DFT results

pristine Mo(110), bis(ethylcyclopentadienyl)ruthenium adsorbed on a full inhibitor layer of (dimethylamino)trimethylsilane (bound by SiMe3(NMe2) → SiC5H14N* + ½ H2; 2.0 per nm²), less one molecule per cell,, A = 1.54 nm², P = 10 Pa by transition-state theory on rev-vdW-DF2//r2SCAN+rVV10 (remark: not checked against measurements; with estimated vibrations) -> common logarithm of the fraction of sites occupied by the intact molecule at equilibrium at 250 °C, disregarding reactions 0.0
hydroxylated (-111) face of monoclinic-phase HfO2 bearing 2.3 terminal and 2.3 bridging OH groups per square nanometer, Hf atom (in Cl3Hf; bonded to 3 Cl, and to 3 O of the surface) of reacted HfCl4 (split into Cl3Hf (on Hf and O) and Cl (on Hf)), 0.76 nm⁻² coverage by r2SCAN on r2SCAN+rVV10 geometries (remark: other products may be lower) -> Bader charge on Hf in the ground state 2.49 e, final-state partial charge on Hf from Bader analysis, including the charge of the core hole 2.55 e, Bader electrons gained by the adsorbate upon core-hole creation (overestimates the charge transfer) 0.47
otherwise Cl-covered Si(001)-2×1, reaction AsH2C(CH3)3(g) → AsHC(CH3)3* + H* (dissociative adsorption) at the two atoms of one dimer (bare Si and bare Si), 2.36 nm² cell by HSE06-D3(BJ)//r2SCAN+rVV10 (remark: r2SCAN+rVV10 missed its lab check on barriers) -> E_act (adsorbed reactants → TS) 0.80 eV, saddle-point energy relative to the reactant asymptote -1.23 eV, barrier ΔE‡ to the back reaction 1.42 eV
InGaZnO4 (indium gallium zinc oxide) in P2/m, No. 10, N-N pair (N(O)–N(O)), Ga and Zn ordered in rows, charge +1, Ci but nearly C2h symmetry, local vibrational mode: the 2nd highest of 3 found about its light atoms by DFT-r2SCAN (remark: its lab check passed, but had no case like this; the defect has a further local mode, which wasn't calculated) -> harmonic frequency 764 cm⁻¹, harmonic frequency with ¹⁵N substituted for ¹⁴N at both N atoms of the defect 750 cm⁻¹
the reaction Al(C2H5)3I* + TaI4* → Al(C2H5)2I* + Ta(C2H5)I4* on Al-terminated Al3Ta(110) by harmonic transition-state theory on rev-vdW-DF2 (remark: this method missed its lab check on barriers) -> log10(k_f/s⁻¹) at 200 °C, per site at unit coverages -4.6, log10(k_f/s⁻¹) at 300 °C, per site at unit coverages -1.8, log10(k_f/s⁻¹) at 400 °C, per site at unit coverages 0.1, log10 k_b (s⁻¹ per site, unit coverages) at 300 °C 3.1
gas-phase ligand-exchange reaction NbBr5 + AlCl3 → NbBr4Cl + AlBrCl2 by collision-limit rate theory on CCSD(T)//ωB97X-D3(BJ) (remark: not checked against measurements; no saddle was found, and the real rate may be far lower) -> log10 of an upper limit on the rate constant (cm³ molecule⁻¹ s⁻¹) at 100 °C in the high-pressure limit -9.8, log10 of an upper limit on the rate constant (cm³ molecule⁻¹ s⁻¹) at 200 °C in the high-pressure limit -9.7, log10 of an upper limit on the rate constant (cm³ molecule⁻¹ s⁻¹) at 300 °C in the high-pressure limit -9.7, log10 of an upper limit on the rate constant (cm³ molecule⁻¹ s⁻¹) at 400 °C in the high-pressure limit -9.6
InF3 + BH3 → InHF2 + BH2F TS (ligand exchange, gas phase), step 2 of 2 on the singlet surface by ωB97X-D3(BJ) -> separation of the boron and fluorine atoms between which the reaction forms a bond 1.41 Å, B–F Mayer BO (bond made in the reaction) 0.87
reaction MoH2Cp2(g) + 2/3 Si3H8(g) → MoSi2(s) + CpH(g) + 5/2 C2H2(g) + 19/6 H2(g) by ωB97M-V with measured sublimation enthalpies and rev-vdW-DF2's formation energy of the solid (remark: this method missed its lab check) -> Δ_rH(298 K) 2.45 eV
single gas-phase pair of neutral P and Ir atoms, lowest-lying state found, measured from the free-atom dissociation limit by scalar-relativistic PBE0 (remark: not checked against measurements; lacks spin-orbit coupling, which matters here) -> pair interaction energy at an interatomic distance of 1.5 Å 5.342 eV, pair interaction energy at an interatomic distance of 1.6 Å 0.675 eV, pair interaction energy at an interatomic distance of 1.8 Å -3.496 eV, pair interaction energy at an interatomic distance of 2 Å -4.104 eV
amorphous gallium-zinc oxide (5:1 Ga:Zn), O atom (of a hydroxyl; neighbours Ga at 1.88 Å (which has 4 O), Ga at 2.00 Å (5 O); H at 0.975 Å; 0.97 Å from the defect) at interstitial H (charge -1; as a hydroxyl; nearest metals Ga at 2.4 Å, Ga at 2.6 Å, Ga at 2.6 Å, Ga at 2.8 Å and Zn at 2.8 Å) by DFT-r2SCAN (remark: not checked against measurements; a learned potential made the glass; it may ionize in a larger cell; metals trap two of the electrons, and in HSE06 such forms are almost never as stable as charge +1; includes a lasting rearrangement of the glass; without the cell's charged background, about 0.2 eV higher per unit of positive charge; with the core hole its sign may differ) -> initial-state contribution to the O 1s binding energy shift from the average over O atoms in the defect-free film 0.96 eV, initial-state O 1s core-level binding energy shift relative to the same atom in the defect-free structure 0.94 eV
Be-doped rock-salt MgO (1 Be replacing Mg in 16 formula units), R3m film in (001) orientation, strained 0% along both in-plane directions, a ≤ b in the pseudocubic basis by r2SCAN+rVV10 (remark: not checked against measurements) -> cell parameter a 4.175 Å, unit-cell edge length b 4.175 Å, lattice constant c 4.175 Å, V/f.u. 18.19 Å^3, maximum deviation from 90° of the angles between lattice vectors 0.2 °
Ta4N5 in I4/m, No. 87, Si diffusing interstitially by RPBE on r2SCAN geometries (remark: not checked against measurements) -> 3D migration barrier 4.28 eV, formation energy of the highest transition state for Si migration, referenced to bulk Si 7.13 eV
Cu in Fm-3m, free-standing 0.41 nm thick (111) film, 2 atomic layers, 300 K, current along [1-21] by RPBE on rescaled r2SCAN geometries (remark: not checked against measurements) -> G_ball/W 6.30 G₀/nm, specific ballistic conductance G_b/A 1.15 ×10¹⁵ S/m², ballistic G/A as a fraction of the bulk value 1.07, conductivity ratio σ/σ_bulk assuming equal, constant relaxation times 1.08
non-crystalline Al2O3 with 7.2 surface OH groups per square nanometer, reaction O-H* + MoOCl4 → O-MoOCl3* + HCl at a full inhibitor layer of butylphosphonic acid (bound by BuPO3H2 + OH* → PC4H10O3* + H2O; 5.4 per nm²), 1.11 nm² supercell by r2SCAN+rVV10 (remark: not checked against measurements; from a constrained structure, not a true saddle; one patch of a glass that a learned potential made; the reference layer relaxed to a lower form; the slab has a lower form) -> ΔE‡ relative to the separated reactants 8.47 eV, surface reaction barrier starting from the adsorbed state 8.96 eV, ΔE_TS, inhibited minus uninhibited surface, each at its best site 9.74 eV
gaseous RuOI2, name: diiodooxoruthenium by binary-encounter-Bethe (BEB) theory on Hartree-Fock orbitals with an ωB97M-V threshold (remark: not checked against measurements; Hartree-Fock's electronic state may differ from DFT's; a ground state's spin is unsure) -> Maxwellian-averaged ionization rate coefficient at an electron temperature of 2 eV 6.5e-16 m³/s, Maxwellian-averaged ionization rate coefficient at an electron temperature of 3 eV 4.7e-15 m³/s, Maxwellian-averaged ionization rate coefficient at an electron temperature of 5 eV 2.7e-14 m³/s, Maxwellian-averaged ionization rate coefficient at an electron temperature of 10 eV 1.2e-13 m³/s
MoO2Cl2* + SiH3* -> MoO2Cl* + SiH3Cl* on Si-terminated Mo5Si3 (110) by optB88-vdW//rev-vdW-DF2 (remark: the same calculation in rev-vdW-DF2 missed its lab check) -> activation energy relative to the separately adsorbed reactants 1.24 eV
OSG network (SiCOH) of composition Si30C10O55H30 with a third as many CH3 groups as silicon atoms, reaction Si-O + NH3 → Si-NH2 + H-O of one molecule with one Si-O bond, state: pre-reaction complex, site: one bond selected for low TS energy, length: 1.63 Å, attacked Si neighbours: 4 O, leaving O neighbours: 2 Si, bond angle at leaving O: 126° by r2SCAN+rVV10 (remark: the glass is a bond-switching model) -> Bader charge on the attacked Si atom 3.26 e, Bader charge on the leaving O atom -1.63 e, AIM charge on the nitrogen atom from the reactant molecule -1.20 e, partial charge (Bader) on the transferred H 0.42 e
amorphous indium-zinc oxide (1:1 In:Zn), H atom (of a hydroxyl; nearest O at 0.971 and 2.34 Å; its O has Zn at 2.08 Å (which has 4 O), Zn at 2.08 Å (4 O), Zn at 2.23 Å (4 O)) at interstitial H (charge +1; as a hydroxyl; nearest metals Zn at 2.5 Å, Zn at 2.6 Å, Zn at 2.6 Å, Zn at 2.7 Å and Zn at 2.7 Å) by LAK on r2SCAN geometries (remark: such values missed their lab check, which had only other elements; a learned potential made the glass; the structure isn't a minimum in HSE06; includes a lasting rearrangement of the glass) -> ²H C_Q 0.287 MHz, asymmetry η_Q of the quadrupole coupling tensor 0.03
dissociation of cyclic CH(SiI2)CHCHCHCH* into (Cp)* + SiI2* on Si-terminated TaSi2(10-12) by r2SCAN+rVV10//rev-vdW-DF2 (remark: not checked against measurements) -> Δ_rE for separately adsorbed species 0.43 eV
gaseous Zr(OMe)4(CO), name: carbonyltetramethoxozirconium by ωB97M-V without VV10//ωB97X-D3(BJ) -> net dipole moment 0.86 D
bare wurtzite ZnO(10-10), Cl atom (bonded to 2 Zn of the surface; one of 2 alike) of the adsorbed product of the step HfCl3* → HfCl2* + Cl* (earlier: HfCl4 dissociates at its bond to Cl), coverage 0.75 per nm² by r2SCAN ΔSCF on r2SCAN+rVV10 geometries (remark: its lab check passed, but had no case like this; the product may have lower forms) -> Cl 2p3/2 BE (vs. E_vac of the adsorbate-free surface, one-point calibration to experiment) 204.22 eV
Zn at the (11-24)[1-100] symmetric tilt grain boundary in hcp Ru, substituting for Ru 1.8 Å from the boundary plane, one solute atom per 0.65 nm² by DFT-r2SCAN (remark: this method missed its lab check) -> E_seg relative to a substitutional site in bulk Ru (negative if bound) -0.29 eV
the reaction HCl* + O* → OH* + Cl* on Ir(111) by optB88-vdW//rev-vdW-DF2 (remark: not checked against measurements) -> Δ_rE for separately adsorbed species -0.86 eV
one Cd atom on a free-standing graphene membrane with a H-terminated nanopore made by removing one six-membered ring, with 6 rim atoms bearing one H each by r2SCAN+rVV10 (remark: not checked against measurements) -> ΔE‡ for passage through the sheet, relative to the landing site 2.56 eV